Calculated properties

Q: What does HSE give for an O vacancy near the interface of amorphous HfO2 on amorphous Al2O3 (1.9 Å into the amorphous Al2O3 from interface 1, at a site bonded to 3 Al) (remark: one site in one model; a metastable level; this method missed its lab check)?
A: The transition level above valence band of amorphous HfO2 (+1/0) is 3.45 eV, the transition level below conduction band of amorphous HfO2 (+1/0) is 2.10 eV, the transition level above valence band of amorphous Al2O3 (+1/0) is 3.53 eV and the transition level below conduction band of amorphous Al2O3 (+1/0) is 1.91 eV.

Task: estimate the optB88-vdW//rev-vdW-DF2 result for the surface reaction HCOOH_ads → HCOO_ads + H_ads on Mo(110) with 1.8 × 10¹⁴ cm⁻² of preadsorbed CH₂CHCHCH₂ (cell cross-section 1.12 nm^2) (remark: the same calculation in rev-vdW-DF2 missed its lab check on clean surfaces' barriers; the layer has a lower arrangement that the search missed).
Answer: activation barrier from the adsorbed reactant 0.59 eV, reverse activation barrier from the separately adsorbed products 1.94 eV and energy of the transition state less that on the clean surface, both relative to the gas -0.06 eV

Task: estimate the r2SCAN ΔSCF on r2SCAN+rVV10 geometries result for a Br atom (bonded to Ti, and to 3 Rh of the surface) of intact adsorbed TiBr4 on clean Rh(111) (coverage = 1.01/nm2) (remark: its lab check passed, but had no case like this; partly dissociated, with a bond stretched by over 18%).
Answer: core-level Br 3d5/2 binding energy (from the Fermi level, calibrated to one measured line) 68.95 eV

Task: estimate the optB88-vdW//rev-vdW-DF2 result for SiH₃SiHSiH₃ adsorbed on Ni/Si-terminated NiSi(111) precovered with 0.6 iPr-dad per nm² (1.54 nm² cell, iPr-dad: 1,4-diisopropyl-1,4-diazabutadiene) (remark: the same calculation in rev-vdW-DF2 missed its lab check on clean surfaces; the clean surface's cell may differ in width).
Answer: change in adsorption energy from the clean surface (positive if weaker) -0.08 eV

Q: What does r²SCAN give for a complex of aluminum on a lattice site and an iron interstitial in diamond cubic Si (space group Fd3̄m) (charge +1, Cs symmetry, atom: the defect's Al, with 4 Si and 1 Fe as neighbours)?
A: The on-site force constant (stiffest axis, with all other atoms held) is 16.9 eV/Å², the on-site force constant (middle axis, with all other atoms held) is 8.23 eV/Å² and the on-site force constant (softest axis, with all other atoms held) is 7.00 eV/Å².

Q: What does PBEsol (partly with r2SCAN force constants) + T-matrix and Boltzmann transport give for a chromium substitutional on gallium in ZnInGaO₄ (space group R3m) (ordered model, q = +1, spin moment 2 μ_B, without phonon-carrier scattering, n_def = 1×10²⁰ cm⁻³) (remark: the same calculation in r2SCAN missed its lab check on dopants that give free carriers; the defect's scattering is probably a little low; leaves out scattering by the defect's spin or reorientation; the real, disordered material conducts heat much less well)?
A: The lattice thermal conductivity at 300 K (along c) is 16.4 W/(m K).

Q: What does RPBE//r2SCAN+rVV10 give for the etch step (*Ge)(*GeH)2Ge(OH) + H2O(g) → (*Ge)(*GeH)Ge(OH)2 + *GeH2 (H2O breaking the Ge-Ge chain bond) on H-terminated Ge(110) (one H per surface Ge atom) (supercell cross-section 1.36 nm²) (remark: not checked against measurements)?
A: The adsorption energy before reaction (negative if bound) is -0.11 eV and the reaction energy (from the separated reactants to the product) is 1.52 eV.

Q: What does RPBE ΔSCF on r2SCAN+rVV10 geometries give for a Cl atom (bonded to Si) of intact adsorbed SiH3Cl on pristine (001) facet of C54-type TiSi₂ (coverage = 0.64/nm2) (remark: not checked against measurements; the thin slab distorts; the surface is metastable, as it has a lower form; at best metastable, as a reacted form is lower)?
A: The core-level Cl 2p3/2 binding-energy shift (relative to Cl bonded to Si in gaseous SiH3Cl, after adding the adsorbate-free surface's work function) is -3.82 eV.

Q: What does LAK on r2SCAN geometries give for an O atom (bonded to 2 Ga and 1 Zn; 3.90 Å from the defect) at an O vacancy (charge 0; the missing O was bonded to 2 In, 1 Ga and 1 Zn; nearest metals Zn at 1.7 Å, In at 2.1 Å, In at 2.1 Å, Ga at 2.5 Å and In at 3.3 Å) in amorphous oxide with a metal composition of In:Ga:Zn = 1:2:1 (remark: such values missed their lab check; a learned potential made the glass)?
A: The quadrupole coupling C_Q of ¹⁷O is 4.56 MHz.

Task: estimate the DD-RSH-CAM result for Si on O's site in rhombohedral LaAlO3 (space group R-3c).
Answer: distance from the Si atom to its nearest neighbour, O (charge 0) 1.83 Å, displacement of the Si atom from the lattice site (charge 0) 0.23 Å, distance from the Si atom to its nearest neighbour, Al (charge -2) 2.19 Å and displacement of the Si atom from the lattice site (charge -2) 0.02 Å

Task: estimate the HSE06 ΔSCF on r2SCAN geometries result for a Ga atom (neighbours O at 1.86, 1.94, 1.95 and 2.01 Å; H at 1.71 Å; nearest metal Zn at 2.87 Å; 1.71 Å from the defect) at an O vacancy holding one H (charge -1; as H on metal; the missing O was bonded to 2 In and 1 Ga; nearest metals Ga at 1.6 Å, In at 1.6 Å, In at 2.8 Å, Ga at 3.2 Å and Zn at 3.5 Å) in amorphous In-Ga-Zn oxide (In:Ga:Zn = 2:1:2) (remark: not checked against measurements; a learned potential made the glass; it may ionize in a larger cell; metals trap two of the electrons, and in HSE06 such forms are almost never as stable as charge +1; without the cell's charged background, about 0.2 eV higher per unit of positive charge).
Answer: core-level Ga 2p binding-energy shift (relative to its element's mean in the defect-free film) -0.29 eV

Q: What does PBEsol on HSE06 geometries give for a complex of a zinc substitutional on gallium and a zinc substitutional on gallium in wurtzite GaN (charge -1, spin 1/2, about Cs symmetry, nucleus: Ga with 4 N at 1.92 to 1.95 Å, 1.92 Å from the atom with the most spin)?
A: The quadrupole coupling eQVzz/h of ⁶⁹Ga is -8.89 MHz and the net spin on the atom (in its Voronoi cell) is -0.001 electrons.

Task: estimate the PBEsol at r2SCAN's lattice result for a complex of a copper substitutional on zinc and a nitrogen substitutional on oxygen in wurtzite ZnO (space group P6₃mc) (charge state -1, C_3v symmetry).
Answer: bond length N-Cu (at the defect) 1.880 Å

Task: estimate the r2SCAN on HSE06 geometries result for Si on B's site in h-BN (space group P63/mmc) (at the measured lattice, charge 0, spin 1/2, about C3v symmetry, nucleus: N with 3 B at 1.45 Å, 3.8 Å from the atom with the most spin, mean of 6 alike) (remark: in a test radical the isotropic part was over 25% off the all-electron value).
Answer: isotropic ¹⁴N hyperfine coupling a 0.75 MHz and axial ¹⁴N hyperfine coupling b (A∥ = a + 2b) 0.18 MHz

Q: What does DLPNO-CCSD(T)/CBS//B3LYP-D4 plus ωB97M-V/SMD solvation give for the aqueous oxidation of the Si-Si bond of SiF3-SiH2CH3 (a cluster model of carbon-doped silicon) by HO2⁻ (stepwise oxidation mechanism, 3 additional explicit waters, etchant concentration 1 mol/L) (remark: this method missed its lab check; another path, with a much lower barrier, may be taken instead)?
A: The Gibbs energy barrier at 25 °C (largest rise from the reactants or any minimum reached first) is 22.3 kJ/mol and the log10 of the Eyring rate per bond in s⁻¹ (25 °C, 1 mol/L of etchant) is 8.9.

Q: What does r2SCAN ΔSCF on r2SCAN+rVV10 geometries give for a surface Hf atom (bonded to 5 O, and to O of the adsorbate; 2.0 Å below the adsorbate-free surface's top heavy atom) beside intact adsorbed EtOH on HfO₂ (amorphous, bare surface) (coverage = 0.84/nm2) (remark: its lab check passed, but had no case like this; one small patch, and a learned potential made the glass; its calibration, in a metal, may not carry over; at best metastable, as a reacted form is lower; less sure for a transition metal in a compound)?
A: The core-level Hf 4f7/2 binding energy (from the vacuum level of the adsorbate-free surface, calibrated to one measured line) is 21.89 eV.

Task: estimate the r²SCAN result for Si on Ga's site at the Ga core of the perfect 60° dislocation in GaAs (space group F-43m) (Burgers vector 1/2⟨110⟩, line along ⟨110⟩, glide plane (111), core structure: glide set, with a 5/7 ring and a single period, one defect per 16.0 Å of line) (remark: not checked against measurements; includes the potential of a charged line, which depends on the cell).
Answer: transition level above the bulk valence band (+1/-1, at the core) 0.44 eV

Q: What does r²SCAN give for an In atom (bonded to 6 O at 2.05 to 2.45 Å) in amorphous In-Ga-Zn oxide (In:Ga:Zn = 1:3:2) (defect-free, quenched sample 8) (remark: such values missed their lab check, which had only other elements; a learned potential made the glass)?
A: The quadrupole coupling C_Q of ¹¹⁵In is 254 MHz and the field-gradient asymmetry η is 0.82.

Q: What does ωB97M-V//r2SCAN+rVV10 give for the reaction Ni(THF)2* + 2 Cl* → NiCl2(THF)2(g) at the added Ni atom (originally bonded to 4 Cl) on (101̄4) NiCl₂ with one additional NiCl₂ unit (1.44 nm^2 surface supercell) (remark: not checked against measurements)?
A: The desorption energy of the etch product is 2.14 eV.

Q: What does TASK give for an Al vacancy near the interface of pseudomorphic Al0.5Ga0.5N on GaN(0001) (1.6 Å into the Al0.5Ga0.5N from interface 1, the Ga face, (0001), of GaN against Al0.5Ga0.5N, at a site bonded to 4 N) (remark: one site in one model; one charge is only metastable; the defect moves or rebonds away from this site; a broken-symmetry spin state; the same calculation in HSE06 missed its lab check)?
A: The transition level above valence band of GaN (+2/+1) is -0.08 eV.

Task: estimate the r2SCAN ΔSCF on r2SCAN+rVV10 geometries result for a Cl atom (in Cl3Ti; bonded to Ti) of the adsorbed product of the step TiCl4 → TiCl3* + Cl* on bare Ir(111) (coverage 0.98 per nm²) (remark: not checked against measurements; the product may have lower forms).
Answer: core-level Cl 2p3/2 binding-energy shift (relative to Cl bonded to Ti in gaseous TiCl4, after adding the adsorbate-free surface's work function) -2.35 eV, initial-state part of the Cl 2p3/2 shift (relative to Cl bonded to Ti in gaseous TiCl4, after adding the adsorbate-free surface's work function) -0.33 eV and final-state (screening) part of the Cl 2p3/2 shift (relative to Cl bonded to Ti in gaseous TiCl4, after adding the adsorbate-free surface's work function) -2.02 eV

Task: estimate the r2SCAN+rVV10//rev-vdW-DF2 result for Al(CH₃)₂Cl* on Al/Co-terminated CoAl(110) precovered with 3.3 PF₃/nm² (cell cross-section 0.91 nm^2) (remark: the same calculation in rev-vdW-DF2 missed its lab check on clean surfaces; an adsorbate has partly split; an adsorbed state may be short-lived; it may split as it lands; the slab's lower magnetic state isn't used).
Answer: change in adsorption energy from the clean surface (positive if weaker) 0.06 eV

Task: estimate the binary-encounter-Bethe (BEB) theory on G0W0 levels//ωB97X-D3(BJ) result for gaseous TiO (name: titanium monoxide) (remark: not checked against measurements).
Answer: peak total electron-impact ionization cross section 6.36 Å² and electron energy at the peak of the ionization cross section 72 eV

Task: estimate the LAK with a full core hole on r2SCAN geometries result for an O atom (of a hydroxyl; neighbours Ga at 1.91 Å (which has 5 O), Zn at 1.93 Å (4 O); H at 0.984 Å; 0.98 Å from the defect) at interstitial H (charge +1; as a hydroxyl; nearest metals Ga at 2.4 Å, Ga at 2.5 Å, Zn at 2.5 Å, Ga at 2.6 Å and Ga at 3.4 Å) in amorphous GaZnO_x (Ga/Zn = 2/1) (remark: such values missed their lab check; a learned potential made the glass; includes a lasting rearrangement of the glass).
Answer: shift of the onset of the O K-edge absorption (relative to the same atom without the defect) 1.47 eV and shift of the centroid of the O K-edge absorption (relative to the same atom without the defect) 1.12 eV

Task: estimate the r2SCAN+rVV10 result for the reaction O-H* + TiCl4 → O-TiCl3* + HCl (first ligand exchange) on O-terminated TiN(111) (O in all next-layer N positions) with H on one O in three (periodic surface cell, 0.93 nm²) (remark: not checked against measurements).
Answer: adsorption energy before reaction (negative if bound) -0.91 eV, reaction energy (from the separated reactants to the separated products, at the best site found) -0.53 eV and reaction energy (from the separated reactants to the adsorbed products, before desorption) -0.68 eV

Q: What does PBE0-D3(BJ)//ωB97X-D3(BJ) give for the protonolysis reaction Ta(CH₃O)₅(g) + N₂H₄(g) → Ta(NH₂NH)(CH₃O)₄(g) + CH₃OH(g) (remark: the same calculation in ωB97M-V missed its lab check on activation energies; the saddle lies below the separated products)?
A: The activation enthalpy at 298 K (from separated reactants, singlet path) is 4.2 kJ/mol.

Q: What does HSE give for Ca on Al's site next to Ge on Al's site in α-Al2O3 (space group R-3c) (charge +2, spin 1, about C1 symmetry, nucleus: Ge with 6 O at 1.87 to 1.93 Å, part of the defect, 5.3 Å from the atom with the most spin) (remark: the isotropic part lacks core polarization)?
A: The isotropic ⁷³Ge hyperfine coupling a is 0.12 MHz and the axial ⁷³Ge hyperfine coupling b (A∥ = a + 2b) is -0.02 MHz.

Q: What does r²SCAN give for the 11 non-hydroxyl O atoms (those within 4 Å of the defect) at interstitial H (charge -1; as a hydroxyl; nearest metals In at 2.5 Å, In at 2.5 Å, In at 2.8 Å, In at 3.0 Å and In at 3.3 Å) in amorphous In-Ga oxide (In:Ga = 3:1) (remark: not checked against measurements; a learned potential made the glass; it may ionize in a larger cell; metals trap two of the electrons, and in HSE06 such forms are almost never as stable as charge +1; includes a lasting rearrangement of the glass; without the cell's charged background, about 0.2 eV higher per unit of positive charge)?
A: The mean initial-state O 1s binding-energy shift (relative to the same atoms without the defect) is -0.14 eV.

Task: estimate the HSE06 on r2SCAN+rVV10 geometries result for non-polar orthorhombic (Pbcn) HfO2 with Al on 3.12% of the cation sites and V on 3.12% of the cation sites (stress-free, one quasi-random Hf30AlVO64 cell) (remark: not checked against measurements).
Answer: energy relative to the polar Pca21 phase -29.0 meV per formula unit

Q: What does PBEsol on HSE06 geometries give for a complex of a beryllium substitutional on gallium and a chlorine substitutional on oxygen in monoclinic Ga₂O₃ (charge +1, spin 1/2, on the Ga site with 4 O at a mean 1.84 Å and the O site with 3 Ga at a mean 1.91 Å, about C1 symmetry, nucleus: Cl with 1 Be at 2.15 Å and 2 Ga at 2.36 to 2.40 Å, part of the defect, 2.89 Å from the atom with the most spin) (remark: the isotropic part lacks core polarization; in a test radical the isotropic part was over 25% off the all-electron value)?
A: The isotropic ³⁵Cl hyperfine coupling a is 3.25 MHz and the axial ³⁵Cl hyperfine coupling b (A∥ = a + 2b) is 7.13 MHz.

Q: What does HSE06-D3(BJ)//r2SCAN+rVV10 give for the reaction Y* + 3 HCl(g) + THF(g) → Y vacancy holding 3 H + YCl3(THF)(g) at a top Y atom (originally bonded to 5 O) on (111)-oriented bixbyite Y₂O₃ with a clean surface (1.94 nm^2 surface supercell) (remark: not checked against measurements)?
A: The overall reaction energy per atom removed is -1.73 eV.

Task: estimate the GGA-PBEsol result for Si at the Σ13 (431)[1̄11] symmetric tilt grain boundary in bcc W (solute coverage of one atom per 1.02 nm²) (remark: only its sign in r2SCAN was checked against measurements).
Answer: Rice-Wang change in the work of separation per solute atom (negative if embrittling) (solute at its most stable site on either fracture surface) -0.96 eV